At the r²SCAN on HSE06 geometries level, a defect pair of the O self-interstitial and a Zr-for-Hf substitution in m-hafnium(IV) oxide (charge -1, spin 1/2, about C1 symmetry, nucleus: Hf with 8 O at 2.05 to 2.32 Å, 2.18 Å from the atom with the most spin) (remark: this charge is never the stable one; the isotropic part lacks core polarization) shows a ¹⁷⁷Hf isotropic hyperfine parameter a_iso of -19.4 MHz and a ¹⁷⁷Hf anisotropic hyperfine parameter b (A∥ = a + 2b) of -0.64 MHz.